First-principles data

r2SCAN meta-GGA run on Ba2Pd3Ga2 (space group C2/m) finished: colour CIELAB (L*) = 73, colour CIELAB (a*) = 3, colour CIELAB (b*) = 2, colour CIELAB (C*) = 4
r2SCAN meta-GGA run on ordered Mg0.5Zn0.5Pd3 (space group P4/mmm) finished: states at the Fermi level per eV per atom of its element (Pd 4d) = 1.09, states at the Fermi level per eV per atom of its element (Zn 3d) = 0.012